Formula	Symmetry	Case	Functional	Result
Pd9Ga2Bi	#123	-	DFT-r2SCAN	DOS at the Fermi level (SOC included) 0.64 per eV per atom
Zn6GaAl12	#148	-	DFT-r2SCAN	occupation n_3d per Zn atom 9.9; band center ε_3d − EF of occupied Zn states -7.97 eV; occupation n_4s per Ga atom 1.2; band center ε_4s − EF of occupied Ga states -5.82 eV; occupation n_4p per Ga atom 2.1; band center ε_4p − EF of occupied Ga states -4.75 eV
Cs2KRuO4	I-4	-	DFT-r2SCAN	avg. spin mag. moment per Ru (own + induced) 1 μB
Mg3MoN3	#63	-	r2SCAN shifted to the HSE06 gap	calculated blueshift of the absorption onset from the bandgap 0.15 eV; optical absorption edge at 10 μm⁻¹ (direct transitions only) 0.61 eV; optical absorption coefficient for vertical transitions at a wavelength of 589 nm 38 per μm; ideal solar cell efficiency for a 0.5 μm thick absorber with direct absorption only 11.1 %
TlCoF4	#15	-	r2SCAN+U	hull distance 54 meV atom⁻¹; mass per unit volume 6.45 g/cm3; DFT+SOC formation energy -2.110 eV/atom
K5PaSe5	#12	-	r2SCAN+rVV10	hull distance 45 meV atom⁻¹; cohesive energy Ec 3.75 eV/atom; mass per unit volume 3.59 g/cm3; DFT+SOC formation energy -1.486 eV/atom
Ca2ZrPd9	#123	-	DFT-r2SCAN	C_abs/V of a small sphere in water (400–700 nm) 13 μm²/μm³; C_abs/V of a small sphere in water (700–1350 nm) 5.3 μm²/μm³
La3MgO	#65	-	r2SCAN+rVV10	La 5d contribution to N(EF) in states per eV per La atom 0.97; La 4f contribution to N(EF) in states per eV per La atom 0.10; O 2p contribution to N(EF) in states per eV per O atom 0.050
LaFeO4	#141	-	r2SCAN+U	m*_DOS (electrons) 3.5 m_e; effective density of states for electrons at T = 300 K 1.6e+20 per cm³; energy separation to the next conduction band of the same spin 0.00 eV; absolute energy difference between the majority- and minority-spin conduction band edges 1.01 eV; effective mass of holes 1.3 m_e; hole density-of-states effective mass 1.1 m_e
Ba2SmInSe5	Cmc21	-	r2SCAN+rVV10	hole mass along the b-axis 0.42 m_e; hole effective mass along a 2.2 m_e; effective hole mass along the crystallographic c axis 2.5 m_e
YInGaSn	#47	-	DFT-r2SCAN	real part of the dielectric function at 633 nm -14; ε2 at 633 nm 29
Y2Rh3PtGe4	#115	-	DFT-r2SCAN	EFG Vzz (Y) 3.16 ×10²¹ V/m²; electric field gradient asymmetry η at the yttrium nucleus 0.09
ScHfFeRu	#99	-	DFT-r2SCAN	EFG Vzz (Sc) 0.12 ×10²¹ V/m²; electric field gradient asymmetry η at the scandium nucleus 0.00; unsigned quadrupole coupling constant (QCC) of Sc 0.620 MHz; highest NQR transition frequency for Sc 0.133 MHz; EFG Vzz (Hf) 6.12 ×10²¹ V/m²; electric field gradient asymmetry η at the hafnium nucleus 0.00
ReH2Br6	#14	-	r2SCAN+rVV10	electron effective mass along the b axis 6.5 m_e; effective mass mn* for electrons 25° away from [101] 6.7 m_e
NiSnTeO6	#163	-	r2SCAN+U	EFG Vzz (Te) 0.67 ×10²¹ V/m²; electric field gradient asymmetry η at the tellurium nucleus 0.00; EFG Vzz (O) 12.3 ×10²¹ V/m²; electric field gradient asymmetry η at the oxygen nucleus 0.96; unsigned quadrupole coupling constant (QCC) of O 7.63 MHz; highest NQR transition frequency for O 2.03 MHz
K5Nb(CN)8	#82	-	DFT-r2SCAN	hull distance 141 meV atom⁻¹; cohesive energy Ec 5.33 eV/atom; mass per unit volume 2.14 g/cm3
Ag2FeGeS4	#82	-	DFT-r2SCAN	m*_DOS (electrons) 1.7 m_e; effective density of states for electrons at T = 300 K 5.6e+19 per cm³; energy separation to the next conduction band of the same spin 0.41 eV; effective mass of holes 2.9 m_e; hole density-of-states effective mass 4.2 m_e; effective density of states in the valence band at 300 K 2.2e+20 per cm³
Ba3Mg7Al2	#166	-	DFT-r2SCAN	EFG Vzz (Al) -2.12 ×10²¹ V/m²; electric field gradient asymmetry η at the aluminum nucleus 0.00; unsigned quadrupole coupling constant (QCC) of Al 7.50 MHz; highest NQR transition frequency for Al 2.25 MHz
Cs3SrSn2Cl9	#164	-	r2SCAN+rVV10 shifted to the HSE06 gap	optical absorption edge at 1 μm⁻¹ (direct transitions only) 3.15 eV; calculated blueshift of the absorption onset from the bandgap 0.09 eV; optical absorption edge at 10 μm⁻¹ (direct transitions only) 3.45 eV; optical absorption coefficient for vertical transitions at a wavelength of 589 nm 0.00 per μm; ideal solar cell efficiency for a 0.5 μm thick absorber with direct absorption only 3.2 %
Tl2SmErSe4	P2/m	-	r2SCAN+rVV10	ΔEf -1.6 eV/atom
La4Ru2Ag	#1	Ru-99 Mossbauer data	DFT-r2SCAN	average isomer shift relative to Ru metal 0.00 mm/s
PrCu2Ge2	I4/mmm	-	DFT-r2SCAN	D(EF) 0.25 per eV per atom
Sr14Al8Ge3	#148	-	DFT-r2SCAN	B0 31 GPa
Ba5Ho8Mn4O21	I4/m	-	r2SCAN+U shifted to the HSE06 gap	ordinary index no at 589 nm (E ⊥ c) 2.05; RI at 589 nm (along c) 2.02